Calculations on NaLaNiH6 (P3m1) with r2SCAN shifted to the HSE06 gap yield a theoretical onset above band gap of 0.14 eV, an onset of direct absorption at 10 per μm of 2.07 eV, a direct absorption at 589 nm of 19 per μm and an efficiency of an ideal solar cell 0.5 μm thick by direct absorption of 20.7 %.

With r2SCAN+rVV10 shifted to the HSE06 gap, we obtain for Sr₃Th₂ZrP₆ (C2/m, No. 12) a theoretical onset above band gap of 0.51 eV, an onset of direct absorption at 10 per μm of 1.25 eV, a direct absorption at 589 nm of 32 per μm and an efficiency of an ideal solar cell 0.5 μm thick by direct absorption of 10.1 %.

Calculations on DyPSe4 (P-1) with r2SCAN+rVV10 shifted to the HSE06 gap (remark: 4f levels left out) yield a theoretical onset above band gap of 0.44 eV, an onset of direct absorption at 10 per μm of 3.12 eV, a direct absorption at 589 nm of 0.60 per μm and an efficiency of an ideal solar cell 0.5 μm thick by direct absorption of 14.9 %.

Calculations on CsNa₂TiBr₆ (P1, No. 1) with r2SCAN+U+rVV10 shifted to the HSE06 gap yield a theoretical onset above band gap of 0.20 eV, an onset of direct absorption at 10 per μm of 4.30 eV, a direct absorption at 589 nm of 0.00 per μm and an efficiency of an ideal solar cell 0.5 μm thick by direct absorption of 2.7 %.

With r2SCAN shifted to the HSE06 gap, we obtain for Sr3CuSb2O9 (C2/m) a theoretical onset above band gap of 0.19 eV, an onset of direct absorption at 10 per μm of 3.48 eV, a direct absorption at 589 nm of 0.00 per μm and an efficiency of an ideal solar cell 0.5 μm thick by direct absorption of 12.8 %.

With r2SCAN shifted to the HSE06 gap + spin-orbit coupling, we obtain for Ce₂N₂Te (I4/mmm, No. 139) a theoretical onset above band gap of 0.07 eV, an onset of direct absorption at 10 per μm of 1.61 eV, a direct absorption at 589 nm of 25 per μm and an efficiency of an ideal solar cell 0.5 μm thick by direct absorption of 30.9 %.

Calculations on AuBr2 (P-1) with r2SCAN+rVV10 shifted to the HSE06 gap yield a theoretical onset above band gap of 0.32 eV, an onset of direct absorption at 10 per μm of 1.49 eV, a direct absorption at 589 nm of 32 per μm and an efficiency of an ideal solar cell 0.5 μm thick by direct absorption of 23.5 %.

With r2SCAN shifted to the HSE06 gap + spin-orbit coupling, we obtain for Rb₄PbP₂Se₈ (Ibam, No. 72) a theoretical onset above band gap of 0.15 eV, an onset of direct absorption at 10 per μm of 3.13 eV, a direct absorption at 589 nm of 0.00 per μm and an efficiency of an ideal solar cell 0.5 μm thick by direct absorption of 12.4 %.

With r2SCAN+rVV10 shifted to the HSE06 gap, we obtain for Tl2ScSbTe4 (P2/m) a theoretical onset above band gap of 1.14 eV, an onset of direct absorption at 10 per μm of 1.79 eV, a direct absorption at 589 nm of 40 per μm and an efficiency of an ideal solar cell 0.5 μm thick by direct absorption of 4.2 %.

With r2SCAN shifted to the HSE06 gap + spin-orbit coupling, we obtain for Pb₂B₂S₅ (P4₁2₁2, No. 92) a theoretical onset above band gap of 0.20 eV, an onset of direct absorption at 10 per μm of 2.55 eV, a direct absorption at 589 nm of 0.41 per μm and an efficiency of an ideal solar cell 0.5 μm thick by direct absorption of 17.8 %.

Calculations on Rb₅CmO₄ (Pmmn, No. 59) with r2SCAN+rVV10 shifted to the HSE06 gap yield a theoretical onset above band gap of 0.91 eV, an onset of direct absorption at 10 per μm of 4.69 eV, a direct absorption at 589 nm of 0.00 per μm and an efficiency of an ideal solar cell 0.5 μm thick by direct absorption of 1.8 %.

With r2SCAN+U shifted to the HSE06 gap, we obtain for Na₂NiNpO₆ (I4/mmm, No. 139) a theoretical onset above band gap of 0.05 eV, an onset of direct absorption at 10 per μm of 2.04 eV, a direct absorption at 589 nm of 17 per μm and an efficiency of an ideal solar cell 0.5 μm thick by direct absorption of 23.4 %.

With r2SCAN+rVV10 shifted to the HSE06 gap, we obtain for Tl2ScNpSe4 (P2/m) a theoretical onset above band gap of 0.14 eV, an onset of direct absorption at 10 per μm of 1.91 eV, a direct absorption at 589 nm of 16 per μm and an efficiency of an ideal solar cell 0.5 μm thick by direct absorption of 28.0 %.

Calculations on K₄ScPu₃Te₈ (R3̄m, No. 166) with r2SCAN+rVV10 shifted to the HSE06 gap yield a theoretical onset above band gap of 0.01 eV, an onset of direct absorption at 10 per μm of 2.32 eV, a direct absorption at 589 nm of 2.3 per μm and an efficiency of an ideal solar cell 0.5 μm thick by direct absorption of 27.2 %.

Calculations on BaSbTe₃ (P2₁2₁2₁, No. 19) with r2SCAN+rVV10 shifted to the HSE06 gap yield a theoretical onset above band gap of 0.31 eV, an onset of direct absorption at 10 per μm of 1.20 eV, a direct absorption at 589 nm of 54 per μm and an efficiency of an ideal solar cell 0.5 μm thick by direct absorption of 17.6 %.

With r2SCAN+rVV10 shifted to the HSE06 gap, we obtain for NbSeBr₃ (P2/c, No. 13) a theoretical onset above band gap of 0.29 eV, an onset of direct absorption at 10 per μm of 2.88 eV, a direct absorption at 589 nm of 3.6 per μm and an efficiency of an ideal solar cell 0.5 μm thick by direct absorption of 15.6 %.

Calculations on Eu₃RuO₇ (Cmcm, No. 63) with r2SCAN shifted to the HSE06 gap yield a theoretical onset above band gap of 0.03 eV, an onset of direct absorption at 10 per μm of 2.50 eV, a direct absorption at 589 nm of 0.00 per μm and an efficiency of an ideal solar cell 0.5 μm thick by direct absorption of 14.2 %.

With r2SCAN shifted to the HSE06 gap, we obtain for Li₃Sc₂PuSe₆ (C2/m, No. 12) a theoretical onset above band gap of 0.28 eV, an onset of direct absorption at 10 per μm of 3.01 eV, a direct absorption at 589 nm of 0.00 per μm and an efficiency of an ideal solar cell 0.5 μm thick by direct absorption of 14.2 %.

Calculations on MnVF6 (P-1) with r2SCAN+U shifted to the HSE06 gap yield a theoretical onset above band gap of 0.02 eV, an onset of direct absorption at 10 per μm of 2.50 eV, a direct absorption at 589 nm of 0.00 per μm and an efficiency of an ideal solar cell 0.5 μm thick by direct absorption of 12.2 %.

Calculations on Ag₃VCl₇ (Cm, No. 8) with r2SCAN+U+rVV10 shifted to the HSE06 gap yield a theoretical onset above band gap of 0.10 eV, an onset of direct absorption at 10 per μm of 1.57 eV, a direct absorption at 589 nm of 26 per μm and an efficiency of an ideal solar cell 0.5 μm thick by direct absorption of 30.5 %.

With r2SCAN+rVV10 shifted to the HSE06 gap, we obtain for K₂CuSb (Cmcm, No. 63) a theoretical onset above band gap of 0.47 eV, an onset of direct absorption at 10 per μm of 2.53 eV, a direct absorption at 589 nm of 0.52 per μm and an efficiency of an ideal solar cell 0.5 μm thick by direct absorption of 15.3 %.

Calculations on Rb₂MnSbF₆ (I4/mmm, No. 139) with r2SCAN+U shifted to the HSE06 gap yield a theoretical onset above band gap of 0.39 eV, an onset of direct absorption at 10 per μm of 2.80 eV, a direct absorption at 589 nm of 0.00 per μm and an efficiency of an ideal solar cell 0.5 μm thick by direct absorption of 10.0 %.

Calculations on CsBiBe₂Br₈ (R3̄, No. 148) with r2SCAN shifted to the HSE06 gap + spin-orbit coupling yield a theoretical onset above band gap of 0.06 eV, an onset of direct absorption at 10 per μm of 2.77 eV, a direct absorption at 589 nm of 0.00 per μm and an efficiency of an ideal solar cell 0.5 μm thick by direct absorption of 10.3 %.

With r2SCAN+rVV10 shifted to the HSE06 gap, we obtain for Rb₅AuPoO₂ (P4/mmm, No. 123) a theoretical onset above band gap of 0.54 eV, an onset of direct absorption at 10 per μm of 3.63 eV, a direct absorption at 589 nm of 0.00 per μm and an efficiency of an ideal solar cell 0.5 μm thick by direct absorption of 5.8 %.